Calculated properties

crystal  space group  case  theory  remark  result
CuAl2-type Ta2Ni  -  -  r2SCAN, for the best-conducting or the mean polarisation  above a zero of ε1 at 1.19 eV that is too damped to count  first plasmon energy Ep (best-conducting or mean polarisation) 9.02 eV
Sc3MgRh2  P4/mmm, No. 123  -  isotropic Eliashberg theory in r2SCAN  -  Tc from the isotropic Eliashberg equations using r2SCAN with any SOC correction applied 0.0 K
Mn2V3O8  Pca21, No. 29  -  r2SCAN+U  -  atomic volume 11.1 Å3/atom
Ba2Cu2CoO2S2  I4/mmm, No. 139  -  r²SCAN  -  calculated density 5.95 g/cm^3; E_compound − E_competing phases 90 meV/atom; cohesive energy of the solid 4.67 eV/atom
BeAl2SiN4  I-42m, No. 121  temperature: 300  HSE06  -  lattice thermal cond. κ_latt ∥ c (T = 300 K, HSE06, Boltzmann eq.) 126.75 W/m·K
SrMgPd  P21/c, No. 14  -  r²SCAN  -  formation energy -0.50 eV/atom
Y2Ge2O7  P21/c, No. 14  -  r²SCAN  -  magnetic moment per atom 0.00 μB per atom
AgHg2AlSe4  I-42m  -  HSE06  -  calculated direct band gap 0.95 eV; calculated density 6.54 g/cm^3; E_compound − E_competing phases 5 meV/atom